With r²SCAN, we obtain for LaVGe (space group P4/nmm) a volume of 22.6 Å³ per atom.
Calculations on Pd3Au3Te8 (space group R-3m) with r²SCAN+rVV10 yield a mean interband ε2 from 800 to 2500 nm of 40.